The reaction NH2* + H2S → SH* + NH3 (surface group's replacement) on amorphous Si2N2O with 1.7 NH2, 3.4 OH and 3.4 NH per nm² (1.18 nm² surface cell) was studied in r2SCAN+rVV10 (remark: one patch of a glass that a learned potential made), where its Hirshfeld charge of the reacting N atom (at the transition state) equals -0.12 e, its Hirshfeld charge of the reacting S atom (at the transition state) equals -0.28 e and its Hirshfeld charge of the reacting H atom (at the transition state) equals 0.12 e.